Calculated properties

SiH3N(CH3)2* → N(CH3)2* + SiH3* on TaSi2(10-12) with Si termination and a CH3O precoverage of 7.9 per nm², supercell area of 1.53 nm²
functional: harmonic transition-state theory on RPBE//rev-vdW-DF2
remark: the layer has a lower arrangement that the search missed; the surface itself rearranges; counts from the reactant's rearranged layer; the top may be too high, as its layer is in a higher form than the reactant's; the search may have missed a lower arrangement of the layer; may include a further rebuilding of the surface; only an estimate, as no saddle converged; may be too fast, as any rise to the separated fragments isn't counted
log10 γ (reaction probability per gas-phase collision with the surface, no blocking by the layer, 300 °C): -34.5

AlAs (F-43m) with Mg on 1.56% of the Al sites (3.4×10²⁰ cm⁻³), periodic array of neutral dopants, at the undoped r2SCAN lattice, no spin-orbit coupling
functional: LAK on r2SCAN geometries
remark: not checked against measurements
number of free holes contributed by each dopant atom: 1

amorphous InGaZnO4 (cooled at 270 K/ps), O atom (bonded to 4 In; to 4 In and 1 Zn without the defect; 3.99 Å from the defect) at an O vacancy with one H 2.1 Å away (charge -1; as H on metal; the missing O was bonded to 1 Ga and 3 Zn; the metals nearest to the vacant site are Ga at 1.7 Å, Zn at 1.8 Å, Zn at 2.0 Å, Zn at 2.6 Å and Zn at 2.7 Å)
functional: HSE06 on r2SCAN geometries
remark: such values missed their lab check; a learned potential made the glass; it may ionize in a larger cell; metals trap two of the electrons, and in HSE06 such forms are almost never as stable as charge +1; includes a lasting rearrangement of the glass
¹⁷O quadrupole coupling C_Q (eQV_zz/h): 5.40 MHz

aqueous oxidation of the Si-Sb bond of SiF3-SbH2 (a cluster model of antimony-doped silicon) by HO2⁻, 3 additional explicit water molecules, 1 M etchant, stepwise oxidation
functional: LC-ωPBE-D3(BJ)/SMD//B3LYP-D4
remark: this method missed its lab check
Gibbs energy change ΔG for forming the prereaction complex from the separated reactants at 25 °C: 19.1 kJ mol⁻¹
Gibbs free energy of the intermediate (adduct) relative to the separated reactants at 25 °C: -47.3 kJ mol⁻¹
Gibbs free energy of TS2 (Sb–O bond formation, Si–Sb and O–O bond cleavage, H transfer) relative to the separated reactants at 25 °C: -9.8 kJ mol⁻¹
G(product complex) − G(separated reactants) at 25 °C: -481.4 kJ mol⁻¹

amorphous In-Zn mixed oxide with a molar In-to-Zn ratio of 1:5, Zn atom (bonded to 4 O; 3.33 Å from the defect) at an O vacancy (charge 0; the missing O was bonded to 2 In and 2 Zn; nearest metals In at 1.5 Å, Zn at 2.0 Å, In at 2.5 Å, Zn at 2.5 Å and Zn at 3.3 Å)
functional: r²SCAN
remark: not checked against measurements; a learned potential made the glass; includes a lasting rearrangement of the glass; with the core hole its sign may differ
Zn 1s BE shift (initial state only) vs. mean Zn BE of the defect-free film: 0.05 eV
ΔE_B(Zn 1s, initial state) with respect to the same site in the defect-free cell: 0.54 eV

cubic GaAs in F-43m, substitutional C on the Ga site at the Ga core of the undissociated 60° dislocation, Burgers vector 1/2⟨110⟩, line along ⟨110⟩, glide plane (111), core structure: glide set, with a 5/7 ring and a single period, one defect per 16.0 Å of line
functional: r²SCAN
d_NN(C) at the dislocation core, q = 0: 1.95 angstrom
net atomic charge of C at the dislocation core from Löwdin population analysis, charge state 0: -0.53 e
local magnetic moment of C at the dislocation core, charge state 0 (Hirshfeld partitioning): 0.55 Bohr magnetons
separation between the most favourable binding site and the centre of the dislocation core in charge state 0: 1.2 angstrom
Voronoi excess volume, before segregation, of its most favourable core site at charge 0: 16.6 %

amorphous In-Ga mixed oxide with a molar In-to-Ga ratio of 1:5, O atom (bonded to 3 Ga at 1.82 to 1.91 Å), defect-free, melt-quenched sample 7
functional: LAK on r2SCAN geometries
remark: such values missed their lab check; a learned potential made the glass
¹⁷O quadrupole coupling C_Q (eQV_zz/h): 4.28 MHz

Ge(100)-(2×1), with one OH and one H on each dimer, and every OH on the same side of the row, Ti atom (in Cl3Ti; bonded to 3 Cl, and to O of the surface) of the adsorbed product of the step O-H* + TiCl4 → O-TiCl3* + HCl, coverage 0.78 per nm²
functional: r2SCAN on r2SCAN+rVV10 geometries
remark: the product may have lower forms
Bader effective charge of titanium in the ground state: 2.05 e

hexagonal Ti2AlC in P6_3/mmc, He_i diffusion, transport along [001], the axis of lowest mobility
functional: r2SCAN + harmonic transition-state theory
remark: not checked against measurements
log₁₀ D (D in m²/s) at 100 °C: -60.2
log₁₀ D (D in m²/s) at 400 °C: -36.0
log₁₀ D (D in m²/s) at 800 °C: -24.8
activation energy for diffusion from the Arrhenius slope at 400 °C: 4.02 eV
log₁₀[D₀/(m² s⁻¹)] at 400 °C: -5.9

reaction Mo(CH3C(CH2)(CH3)N)((CH3)3CN)* → Mo((CH3)3CN)* + CH3C(CH2)(CH3)N* on Si-terminated Mo5Si3(110)
functional: r2SCAN+rVV10//rev-vdW-DF2
remark: this method puts whole depositions too far uphill
ΔE_rxn (species adsorbed separately): 0.51 eV

zinc-blende GaP in F-43m, vacancy of Ga next to interstitial H, charge 0, spin 1, about C3v symmetry, nucleus: Ga with 4 P at 2.36 to 2.38 Å, 2.36 Å from the atom with the most spin, mean of 6 alike
functional: HSE06
site spin magnetisation (Voronoi-cell integration): 0.017 electrons
s-projected spin magnetization within the atom's PAW sphere: -0.002 electrons
PAW-sphere p spin population of the atom: 0.008 electrons
d contribution to the site's PAW-sphere spin magnetisation: 0.009 electrons

additional Pb atom in organosilicate glass (SiCOH) with a 25% fraction of CH2 bridging groups, in the 0 charge state, mean over the most stable site of each cell
functional: r²SCAN
remark: not checked against measurements; the glass is a bond-switching model
heat of solution relative to bulk Pb: 1.96 eV
E_sol vs. isolated Pb atom: -0.86 eV

elementary step Rh(CH2CHCH2)(CO)2* → Rh(CH2CHCH)(CO)2* + H* on CO-covered Rh(211) with 7.5 preadsorbed CO per nm², supercell area of 1.07 nm²
functional: rev-vdW-DF2
remark: this method missed its lab check on clean surfaces' barriers; the layer rearranges into a higher form than its reference, and a lower one may exist; the barrier may be too high, as the path starts above the reactants' lowest state
forward barrier E_a,fwd, referenced to the adsorbed reactant: 0.84 eV

Al vacancy near the pseudomorphic Al0.5Ga0.5N/GaN(0001) interface, 4.1 Å into Al0.5Ga0.5N from interface 1, Ga-face (0001) GaN against Al0.5Ga0.5N, site bonded to 4 N
functional: HSE06
remark: one site in one model; a metastable level; the defect moves or rebonds away from this site; not converged with the cell's size; this method missed its lab check
Fermi level position above the GaN VBM where the stable charge state changes between +3 and +2: 1.09 eV
depth of the (+3/+2) level below the GaN conduction band minimum: 2.12 eV
Fermi level position above the Al0.5Ga0.5N VBM where the stable charge state changes between +3 and +2: 1.36 eV
depth of the (+3/+2) level below the Al0.5Ga0.5N conduction band minimum: 2.79 eV

Ir(CH2CHCH2)(CO)2 + H2O → IrH(CH2CHCH2)(OH)(CO)2 (gas phase, oxidative addition)
functional: transition-state theory with Eckart tunneling on PBE0-D3(BJ)//ωB97X-D3(BJ)
remark: the same calculation in ωB97M-V missed its lab check on rates; may be far slower at low pressure
base-10 logarithm of the limiting high-pressure rate constant k_∞ in cm³ molecule⁻¹ s⁻¹ at 100 °C: -33.4
base-10 logarithm of the limiting high-pressure rate constant k_∞ in cm³ molecule⁻¹ s⁻¹ at 200 °C: -29.2
base-10 logarithm of the limiting high-pressure rate constant k_∞ in cm³ molecule⁻¹ s⁻¹ at 300 °C: -26.5
base-10 logarithm of the limiting high-pressure rate constant k_∞ in cm³ molecule⁻¹ s⁻¹ at 400 °C: -24.5

4H-SiC in P63mc, N on C's site next to O on C's site, on the hexagonal site of C and the quasi-cubic site of C, net spin 1 μB at charge 0 and 0 μB at charge -1, in a metastable form at charge 0
functional: HSE06
remark: one charge is never the lowest (negative U); it has rearranged away from the named sites; one vibration describes it poorly; from an extrapolated curve; such barriers missed their lab check, and real ones can be far lower
Marcus barrier for electron capture in charge state 0: 0.05 eV
hole capture barrier from Marcus theory (initial charge state -1): 1.04 eV